Simulation summary

PBEsol gives NiCu<sub>3</sub>Al<sub>2</sub> (space group Cmmm, #65) (remark: without LO-TO splitting) a highest optical phonon frequency at Γ of 334 cm⁻¹.
PBEsol gives Cu<sub>2</sub>HgSiS<sub>4</sub> (space group I-42m, #121) (remark: without LO-TO splitting) a highest optical phonon frequency at Γ of 499 cm⁻¹.
r²SCAN gives IrCu<sub>3</sub>Al<sub>2</sub> (space group Cmmm, #65) (remark: without LO-TO splitting) a highest optical phonon frequency at Γ of 357 cm⁻¹.
PET-OMat-S (machine-learned potential) gives CsRb<sub>2</sub>KH<sub>4</sub> (space group P4/mmm, #123) (-1.5% biaxial strain in the (001) plane) (remark: without LO-TO splitting) a highest optical phonon frequency at Γ of 631 cm⁻¹.
PET-OMat-S (machine-learned potential) gives Lu<sub>4</sub>InGaN<sub>6</sub> (space group P2/m, #10) (remark: without LO-TO splitting) a highest optical phonon frequency at Γ of 594 cm⁻¹.
vdW-DF-cx predicts that InSiTe3 (space group P-31m) (remark: without LO-TO splitting) has a highest optical phonon frequency at Γ of 483 cm⁻¹.
PET-MAD-S 1.6 (machine-learned potential) predicts that Ba2Cd2Au4LiZn (space group C222) (remark: without LO-TO splitting) has a highest optical phonon frequency at Γ of 256 cm⁻¹.
HSE06 gives NbRh<sub>3</sub> (space group Pm-3m, #221) (-2% biaxial strain in the (111) plane) (remark: without LO-TO splitting) a highest optical phonon frequency at Γ of 270 cm⁻¹.